DFT results

Compound  Case  Functional  Remark  ⁶⁷Zn NMR quadrupolar coupling parameter C_Q [MHz]  Quadrupole asymmetry parameter η
amorphous InGaZnO₄ with a low mass density of 4.75 g cm⁻³  Zn atom (bonded to 4 O at 1.90 to 1.99 Å), pristine, quenched model 5  r2SCAN  such values missed their lab check; a learned potential made the glass; the sign means little, as η is near 1  18.2  0.92